Calculated properties

DFT (r2SCAN) gives a ScZr4Cu(110) slab (P4/mmm, No. 123) (4.5 Å film) a nearest-neighbor distance averaged over all atoms of 2.793 Å, a height difference between the highest and lowest nuclei in the film of 2.179 Å and a minimum distance between any two atoms of 2.597 Å.
hybrid DFT (HSE06) gives a Sr4PbSe5(100) slab (I4/m, No. 87) (19.6 Å film) a nearest-neighbor distance averaged over all atoms of 3.047 Å, a height difference between the highest and lowest nuclei in the film of 18.88 Å and a minimum distance between any two atoms of 2.885 Å.